When a Mn_Zn center in wurtzite zinc monoxide (space group P6₃mc) (charge +1, spin 2, about Cs symmetry, nucleus: Zn with 4 O at 1.95 to 2.00 Å, 3.28 Å from the atom with the most spin) is calculated with HSE06 (remark: the isotropic part lacks core polarization), the isotropic ⁶⁷Zn hyperfine coupling a is 1.20 MHz and the axial ⁶⁷Zn hyperfine coupling b (A∥ = a + 2b) is 0.18 MHz.